Calculated properties

hexagonal GeO$_2$, F$_\text{O}$–Y$_\text{Ge}$ center, charge +1, spin 1/2, about C1 symmetry, nucleus: Ge with 4 O at 1.73 to 1.74 Å, 4.41 Å from the atom with the most spin; DD-PBE0 on HSE06 geometries; nuclear quadrupole coupling constant C$_Q$ of ⁷³Ge 7.49 MHz; atomic spin population (Voronoi partitioning) 0.000 electrons